## Ce2O3 (P-3m1), (0001) surface, 5.9 Å film
r2SCAN results
density of states N(E) averaged over approximately EF ± 0.2 eV: 2.154 states/eV per atom
spin polarization ratio near the Fermi energy: 99.94 %
largest local magnetic moment (spin contribution): 0.860 μB

## monoclinic Al5BP6 (Cm), neutral point defect H_i, 36-atom cell
PBE results
largest displacement magnitude among host-lattice atoms: 0.674 Å

## InGa2B2P5 (I-4m2), (100) surface, 3.6 Å film
PBEsol results
E_surf: 0.7 J/m2

## cubic Na6O2BrCl (Fm-3m)
PBE results
CBM effective mass: 0.33 m₀